crystal & space group & system & method & calculated electronic band gap [eV] \\
\hline
CaLi₄Sb₂(10-11) slab & R-3m, rhombohedral & 7.9 Å thick layer & PBEsol+D3(BJ) & 0.75 \\